First-principles data

- Ag₂CdTiTe₄ [I4̄2m]: DFT (r2SCAN) lowest zone-center optical phonon frequency (negative if imaginary) 31.15 cm-1
- Y₂ZrO₃ [I4/mmm]: DFT (PBEsol) lowest zone-center optical phonon frequency (negative if imaginary) 121.7 cm-1
- YGa₂AlN₄ [Pmm2], on the lattice of ScGa2AlN4: DFT (PBEsol) lowest zone-center optical phonon frequency (negative if imaginary) 101.2 cm-1, ⟨ε_∞⟩ 6.235, directionally averaged long-wavelength refractive index 2.497
- NbWSiC3 [P3m1], -1.6% biaxial strain in the (10-10) plane: DFT (r2SCAN) lowest zone-center optical phonon frequency (negative if imaginary) 86.87 cm-1
- CoPtCu [Imm2]: MACE-MPA-0 (machine-learned potential) lowest zone-center optical phonon frequency (negative if imaginary) 115.5 cm-1
- CsVP2 [Fd-3m]: PET-OMAD-S (machine-learned potential) lowest zone-center optical phonon frequency (negative if imaginary) 22.45 cm-1
- ZrAgGa2 [P4/mmm]: PET-OMAD-S (machine-learned potential) lowest zone-center optical phonon frequency (negative if imaginary) 87.08 cm-1
- InY2Ag [P4/mmm]: PET-MAD-S 1.6 (machine-learned potential) lowest zone-center optical phonon frequency (negative if imaginary) 79.23 cm-1
- NaZnAsO₄ [I4̄]: DFT (PBEsol) lowest zone-center optical phonon frequency (negative if imaginary) 128.2 cm-1
- L12 Pd₃Ag, -0.75% biaxial strain in the (001) plane: hybrid DFT (HSE06) lowest zone-center optical phonon frequency (negative if imaginary) 137.4 cm-1
- Zr₃S₂Se₂Te₂ [P3m1]: rVV10 lowest zone-center optical phonon frequency (negative if imaginary) 19.02 cm-1
- Ga₂SeTe₂ [Imm2], +2% biaxial strain in the (001) plane: DFT (PBEsol) lowest zone-center optical phonon frequency (negative if imaginary) 44.45 cm-1
- Sr2IrBiO6 [P-1]: DFT (r2SCAN) (remark: not the ground state; doubtful) lowest zone-center optical phonon frequency (negative if imaginary) 92.14 cm-1
- InB₃N₂As₂ [P3m1]: PET-MAD-S 1.6 (machine-learned potential) lowest zone-center optical phonon frequency (negative if imaginary) 46.73 cm-1
- PdCoSi2 [P21]: DFT (PBEsol) lowest zone-center optical phonon frequency (negative if imaginary) 103.6 cm-1
- La₆MoO₁₂ [R3̄], +1.5% biaxial strain in the (10-10) plane, other dimensions held: DFT (r2SCAN) lowest zone-center optical phonon frequency (negative if imaginary) 77.69 cm-1, ⟨ε_∞⟩ 4.532, directionally averaged long-wavelength refractive index 2.129
- CdPbGeO4 [Pmc21], on the lattice of CdSnGeO4: DFT (r2SCAN) lowest zone-center optical phonon frequency (negative if imaginary) 59.21 cm-1
- MoGaO₄ [Cmmm]: DFT (r2SCAN) lowest zone-center optical phonon frequency (negative if imaginary) 114.2 cm-1
- KSbSe₂ [C2/c]: DFT (PBEsol) lowest zone-center optical phonon frequency (negative if imaginary) 42.05 cm-1
- Ni4GeSi [P4/mmm]: DFT (r2SCAN) lowest zone-center optical phonon frequency (negative if imaginary) 147.6 cm-1
- CsKWO₂F₄ [Cm], -1.5% biaxial strain in the (001) plane: DFT (r2SCAN) lowest zone-center optical phonon frequency (negative if imaginary) 48.48 cm-1, ⟨ε_∞⟩ 2.482, directionally averaged long-wavelength refractive index 1.575
- AgRu₇ [P4/mmm]: GFN1-xTB (tight binding) lowest zone-center optical phonon frequency (negative if imaginary) 51.40 cm-1
- SrPbSO6 [P312]: HISS+SOC lowest zone-center optical phonon frequency (negative if imaginary) 88.80 cm-1
- CdTiBr₆ [R3̄]: SevenNet-l3i5 (machine-learned potential) lowest zone-center optical phonon frequency (negative if imaginary) 24.42 cm-1
- Al₅N₂P₂As [Imm2], on the lattice of Ga5N2P2As: DFT (PBEsol) lowest zone-center optical phonon frequency (negative if imaginary) 87.32 cm-1
- BiN₂F₅ [Immm], +2.4% shear strain between [010] and [100]: rVV10 lowest zone-center optical phonon frequency (negative if imaginary) 39.61 cm-1
- fluorite-type PtSn₂, +2.4% biaxial strain in the (110) plane, other dimensions held: optB88-vdW lowest zone-center optical phonon frequency (negative if imaginary) 93.72 cm-1
- half-Heusler ScRhTe, +2.25% biaxial strain in the (001) plane, other dimensions held: hybrid DFT (HSE06) lowest zone-center optical phonon frequency (negative if imaginary) 154.8 cm-1
- Sr₂AgZn [Amm2]: PET-OMAD-S (machine-learned potential) lowest zone-center optical phonon frequency (negative if imaginary) 85.49 cm-1
- HfZr4VN6 [P3m1]: PET-OMat-S (machine-learned potential) (remark: not the ground state) lowest zone-center optical phonon frequency (negative if imaginary) 79.02 cm-1
- In₂Sb₂SeSTe₄ [P2/m]: rVV10 lowest zone-center optical phonon frequency (negative if imaginary) -33.41 cm-1
- NiPdIn₄ [P4/mmm]: hybrid DFT (HSE06) lowest zone-center optical phonon frequency (negative if imaginary) 79.80 cm-1